Calculated properties

Crystal & Symmetry & System & Method & Result \\
\hline
In3ZnSc12 & #123 & magnesium substitutional on indium (site 2 of 2), 1 out of 6 & r²SCAN+rVV10 & substitutional energy 1.55 eV \\
PdNi2Ag3In9 & P3m1 & neutral Ni vacancy (next to 3 Ag and 8 In), 45-atom cell & hybrid DFT (HSE06) & DOS near EF (about ±0.4 eV) 0.250 states/eV per atom \\